DFT (r2SCAN) predicts that Pd4Pt5Ag2 in C2/m has a Bader volume averaged over Pd sites of 15.2 Å³, a Bader volume averaged over Pt sites of 16.4 Å³ and a Bader volume averaged over Ag sites of 14.8 Å³.
DFT (r2SCAN) gives Mg2Ag2Ga in C2/m a Bader volume averaged over Mg sites of 6.9 Å³, a Bader volume averaged over Ag sites of 26.5 Å³ and a Bader volume averaged over Ga sites of 24.0 Å³.
DFT (r2SCAN) gives SrLaMgZn in F-43m a Bader volume averaged over Sr sites of 22.0 Å³, a Bader volume averaged over La sites of 32.3 Å³, a Bader volume averaged over Mg sites of 31.7 Å³ and a Bader volume averaged over Zn sites of 36.4 Å³.
r²SCAN+U gives La4NiCo3O12 in P-1 a Bader volume averaged over La sites of 17.0 Å³, a Bader volume averaged over Ni sites of 7.8 Å³, a Bader volume averaged over Co sites of 7.0 Å³ and a Bader volume averaged over O sites of 11.1 Å³.